## a-Ga-Zn-O (cation ratio Ga:Zn = 1:1), 90 O atoms, sample 5, generated by quenching, no defect introduced
LAK on r²SCAN geometries results
remark: such values missed their lab check; a learned potential made the glass
average absolute nuclear quadrupole coupling constant C_Q of ¹⁷O across all sites: 4.07 MHz
¹⁷O QCC C_Q (mean magnitude over the 63 oxygen atoms coordinated to 3 metal centers): 4.59 MHz
¹⁷O QCC C_Q (mean magnitude over the 27 oxygen atoms coordinated to 4 metal centers): 2.86 MHz